Computed values

Task: estimate the PBEsol on HSE06 geometries result for F on O's site next to N on O's site in hexagonal La2O3 in P-3m1 (charge -1, spin 1/2, on the O site with 6 La at a mean 2.73 Å and the O site with 4 La at a mean 2.39 Å, about Cs symmetry, nucleus: La with 6 O at 2.37 to 2.97 Å and 1 N at 2.40 Å, 3.82 Å from the atom with the most spin) (remark: this charge is never the stable one; the defect's images may have set the spin's place).
Answer: Voronoi spin population of the atom 0.084 electrons

Q: What does DFT-LDA give for anatase TiO2 with 2 Sc for Ti and 1 O vacancy in 12 formula units (lowest arrangement found, stress-free, space group P1, the ideal anatase cell's axes a ≤ b) (remark: the same calculation in r2SCAN+rVV10 missed its lab check; the cell is polar, so this may be a frozen ferroelectric's response)?
A: The fractional soft-mode contribution to ε_ion along c is 0.22.

Task: estimate the rev-vdW-DF2//r²SCAN+rVV10 result for the reaction I* + H* → HI(g) (recombinative desorption) at the two atoms of one dimer (Ge-I and Sn-H) on otherwise adsorbate-free Ge(001)-(2×1) (2.56 nm² supercell) (remark: not checked against measurements).
Answer: reaction energy with products at infinite separation 1.54 eV, ΔEr to the adsorbed product state, prior to desorption 1.11 eV and E_des of the gaseous product 0.43 eV

Q: What does binary-encounter-Bethe (BEB) theory on G0W0 levels//ωB97X-D3(BJ) give for gaseous CoCp(CO)(OH2) (name: aqua(carbonyl)(cyclopentadienyl)cobalt) (remark: not checked against measurements; a ground state's spin is unsure)?
A: The electron-impact TICS at 8 eV is 0.220 Å², the electron-impact TICS at 10 eV is 1.04 Å², the electron-impact TICS at 12 eV is 1.97 Å², the electron-impact TICS at 15 eV is 3.87 Å², the electron-impact TICS at 20 eV is 7.96 Å² and the electron-impact TICS at 30 eV is 14.4 Å².

Q: What does r²SCAN+rVV10 give for a dangling bond of N3≡Ga• type near the SiO2 interface with both polar faces of GaN (0.7 Å into the GaN from interface 1, the Ga face, (0001), of GaN against SiO2, total charge 0, reaction: among the atoms of Ga-F + H2O, a step that breaks Ga-F, Ga-O and Ga-O and forms Ga-O, Ga-O and Ga-F) (remark: one path at one site in one model; not checked against measurements)?
A: The ΔE_rxn is -1.45 eV.

Task: estimate the harmonic transition-state theory on rev-vdW-DF2 result for the bond-breaking step Mo(PF3)3* → Mo(PF3)2* + PF3* on the Mo/Si-terminated (110) slab of tetragonal MoSi2 (remark: this method missed its lab check on barriers; a ligand is bound by another atom than usual; no saddle, and the path may rise further).
Answer: decadic logarithm of the forward rate coefficient in s⁻¹ at 200 °C 11.5, decadic logarithm of the forward rate coefficient in s⁻¹ at 300 °C 11.7, decadic logarithm of the forward rate coefficient in s⁻¹ at 400 °C 11.8 and log10 of the reverse rate constant in s⁻¹ at 300 °C, per site at unit coverages 12.5

Q: What does r²SCAN on HSE06 geometries give for nitrogen incorporated on the oxygen sublattice next to indium incorporated on the zinc sublattice in B4 ZnO (charge +1, spin 1/2, about C1 symmetry, nucleus: N with 3 Zn at 1.98 to 2.12 Å and 1 In at 2.07 Å, part of the defect and with the most spin) (remark: in a test radical the isotropic part was over 25% off the all-electron value)?
A: The isotropic hyperfine parameter A_iso of ¹⁴N is 37.9 MHz and the ¹⁴N anisotropic hyperfine constant b (A∥ = a + 2b) is 27.8 MHz.

Task: estimate the HSE06 hybrid DFT result for hydrogen in an interstitial position next to nitrogen incorporated on the oxygen sublattice in B1 MgO (charge -1, spin 1/2, about Cs symmetry, nucleus: Mg with 1 H at 1.88 Å and 6 O at 2.08 to 2.19 Å, 1.88 Å from the atom with the most spin, mean of 2 alike) (remark: this charge is never the stable one).
Answer: e²qQ/h for ²⁵Mg -1.67 MHz, quadrupolar asymmetry parameter ηQ 0.63, Voronoi spin population of the atom -0.001 electrons, s contribution to the site's PAW-sphere spin magnetisation -0.001 electrons and d-orbital spin population in the atom's PAW sphere 0.002 electrons

Task: estimate the rev-vdW-DF2 result for MoOF4 adsorbed on Mo(110) with a precoverage of 10.7 CO nm⁻² (supercell area of 1.12 nm²) (remark: this method missed its lab check on clean surfaces; a ligand has nearly left the adsorbed molecule; it may split as it lands; it binds differently on the clean surface).
Answer: adsorption energy difference from the bare surface (positive if weaker) 2.68 eV

Task: estimate the PBEsol on r²SCAN+rVV10 geometries result for a (001) slab of ZrO2 in the polar orthorhombic Pca2_1 phase between the VO2 faces of shorted SrVO3(001) electrodes (film 8 cation planes thick, SrVO3 (cubic perovskite) strained to fit the film, abrupt monodomain interfaces, cubic-fluorite reference for polarization) (remark: not checked against measurements; the electrode is strained by up to 6.3%; an electrode reconstructed; sensitive to spin).
Answer: internal electric field along the film normal (positive along the polarization) 7.8 MV/cm

Task: estimate the r²SCAN+rVV10 result for the reaction Na-O + NH3 → Na-NH2 + H-O of one molecule with one Na-O bond in a-Na2Si2O5 (representative site with a 2.28 Å Na–O bond, target Na bound to 5 O, leaving O bound to 1 Si and 3 Na inclined at 86°, 99° and 134° to the bond, initial state with the molecule adjacent) (remark: a learned potential made the glass; other bonds change too).
Answer: QTAIM charge of the attacked Na center 0.89 e, Bader charge q(O) of the leaving atom -1.60 e, q_Bader(N of the molecule) -1.35 e and net Bader charge on the transferring H 0.44 e

Q: What does ωB97M-V/SMD//B3LYP-D4 give for the aqueous cleavage of the Ta-O bond of TaO(OH)2-OTaO(OH)2 (a cluster model of Ta2O5) by water (1 further explicit water, in pure water, hydrolysis) (remark: this method missed its lab check; in ωB97M-V/SMD it lies below a neighboring minimum, so is no barrier from that side; includes the metal's uptake of water; the metal may hold too few waters; forms with a further bridge, which can be much lower, were left out)?
A: The Gibbs energy of the activated complex for tantalum–oxygen bond rupture minus that of the isolated reactants at 25 °C is 10.8 kJ/mol.

Q: What does RPBE on r²SCAN+rVV10 geometries give for a shorted capacitor of polar (Pca21) ZrO2 (001) between Mo(110) electrodes (8 cation planes thick, bcc Mo strained to fit the film, abrupt single-domain model, polarization counted from cubic fluorite, with 1/2 O added and 1/2 H added for each outermost cation at its top interface, polarized away from the top interface) (remark: the same calculation in HSE06 missed its lab check)?
A: The electron injection barrier at the electrode from which the polarization points away is 1.07 eV, the conduction-band offset from the electrode Fermi level (P toward the interface) is 1.21 eV, the hole Schottky barrier height with polarization pointing away from the interface is 2.87 eV and the φBp at the interface where P points from the film into the electrode is 2.73 eV.

Task: estimate the r2SCAN meta-GGA result for a Ga atom (bonded to 4 O; 3.92 Å from the defect) at interstitial H (charge -1; as a hydroxyl; nearest metals Ga at 2.5 Å, In at 2.7 Å, In at 2.9 Å, In at 2.9 Å and In at 3.0 Å) in amorphous In-Ga-Zn oxide (In:Ga:Zn = 3:2:1) (remark: not checked against measurements; a learned potential made the glass; it may ionize in a larger cell; metals trap two of the electrons, and in HSE06 such forms are almost never as stable as charge +1; includes a lasting rearrangement of the glass; without the cell's charged background, about 0.2 eV higher per unit of positive charge; with the core hole its sign may differ).
Answer: initial-state ΔBE(Ga 1s) vs. the Ga mean in the defect-free film -0.16 eV and initial-state Ga 1s core-level shift (CLS) from the same atom's binding energy in the pristine structure -0.06 eV

Task: estimate the LAK on r²SCAN geometries result for an O atom (bonded to 2 In and 2 Zn; 2.62 Å from the defect) at an O vacancy holding one H (charge -1; as H on metal; the missing O was bonded to 2 In and 2 Zn; nearest metals In at 1.7 Å, Zn at 1.9 Å, In at 2.1 Å, Zn at 2.4 Å and Ga at 3.4 Å) in amorphous InGaZnO4 (cooled at 3 K/ps) (remark: such values missed their lab check; a learned potential made the glass; it may ionize in a larger cell; metals trap two of the electrons, and in HSE06 such forms are almost never as stable as charge +1).
Answer: ¹⁷O C_Q 2.29 MHz

Q: What does optB86b-vdW on r²SCAN geometries give for titanium impurity atoms dissolved in Nb2N in P-31m (chemical-potential range limited by precipitation of the pure elements or by vacancies forming spontaneously, without other compounds as competing phases) (remark: not checked against measurements)?
A: The activation energy for interstitial diffusion at equilibrium under Nb-rich conditions, referenced to the most stable site is 7.13 eV and the activation energy for interstitial diffusion at equilibrium under N-rich conditions, referenced to the most stable site is 8.71 eV.